{"compound": "rock-salt NaH", "method": "HSE06 hybrid DFT", "calculated smallest valence-to-conduction band gap at the same k-point [eV]": 5.824}
{"compound": "CaF2-type NiSi2", "system": "-1.2% axial strain in the [001] direction", "method": "MACE-MPA-0 (machine-learned potential)", "strain energy per atom [meV per atom]": 0.707, "uniaxial tensile stress (negative in compression) [GPa]": -1.391}
{"compound": "trigonal Mg4As2O9", "space_group": "P-3c1", "system": "(0001) in-plane biaxial strain of -2.4%", "method": "DFT (PBE)", "volume [Å3/atom]": 9.8}
{"compound": "ZnO", "space_group": "P42/mnm", "method": "SevenNet-l3i5+D3(BJ) (machine-learned potential)", "bulk modulus B [GPa]": 123, "experiment": "ZnO (wurtzite, P63mc): bulk modulus = 142.4 GPa"}
{"compound": "tetragonal ordered Hf0.5Zr0.5S2", "space_group": "I-4m2", "method": "DFT (PBEsol)", "calculated band-gap energy [eV]": 0.22}
{"compound": "trigonal ordered Sc0.5Al0.5N", "space_group": "P3m1", "system": "P = 12 GPa", "method": "DFT (PBE)", "remark": "without LO-TO splitting", "highest-frequency Γ mode without LO–TO splitting [cm-1]": 696}
{"compound": "monoclinic ordered Ge0.5Sn0.5O2", "space_group": "P2_1/c", "method": "DFT (PBE)", "D_calc [g cm⁻³]": 6.351, "avg. NN distance r_NN [Å]": 1.936, "unit cell dimension a [Å]": 5.540, "unit-cell parameter b [Å]": 4.694, "lattice constant c [Å]": 5.555, "conventional unit-cell parameter β [deg]": 112.5}
{"compound": "orthorhombic Au3Se2", "space_group": "Cmm2", "system": "at the lattice parameters of Cu3Se2", "method": "DFT (PBEsol)", "density of electronic states g(E) within roughly 0.2 eV on either side of the Fermi level [states/eV per atom]": 0.459}